Computed values

YbPb [P4/mmm]; r2SCAN+U; E(trivalent) − E(divalent) 0.88 eV per ion; (V_divalent − V_trivalent)/V_divalent 8.5 %
CsTaNbTe4 [Pmm2, No. 25]; vdW-DF3-opt2; mean atomic volume 33 Å³/atom
KNa(IO3)2 [Pc]; DFT (r2SCAN) (remark: without LO-TO splitting); highest optical phonon frequency at Γ 804 cm⁻¹
Li7Cu4Si4 [P-43m, No. 215]; DFT (r2SCAN); mean atomic volume 13 Å³/atom
YTh [R-3m]; DFT (r2SCAN); ρ_calc 8.28 g cm⁻³; energy relative to competing phases 57 meV atom⁻¹; cohesive energy of the solid 4.97 eV per atom; D(E_F) 1.43 per eV per atom
Cs5Ag3Cl4 [P-3m1], no spin; vdW-DF3-opt2; mean atomic volume 38 Å³/atom
LiSbS2 [C2/c, No. 15]; r2SCAN, of the electrons alone, at long wavelengths; refractive index 3.054; birefringence δ 0.612
Sr2YSbO6 [Fm-3m, No. 225]; hybrid DFT (HSE06); mean atomic volume 14 Å³/atom